Calculated properties

Q: What does HSE06-D3(BJ)//r²SCAN+rVV10 with a ωB97M-V cluster correction give for the reaction O-GeH3* + H2O → O-GeH2(OH)* + H2 (co-reactant's ligand exchange; following O-H* + Ge2H6 → O-GeH3* + GeH4; the grafted Ge is bonded to one O of the surface; GeH3 = germyl) on (101) face of α-cristobalite (SiO2) bearing 4.9 single silanols (≡Si–OH) per square nanometre (1.63 nm² cell) (remark: not checked against measurements)?
A: The adsorption energy before reaction (negative if bound) is -0.69 eV, the reaction energy (from the separated reactants to the separated products) is -0.52 eV, the reaction energy (from the separated reactants to the adsorbed products, before desorption) is -0.62 eV and the desorption energy of the gaseous product is 0.10 eV.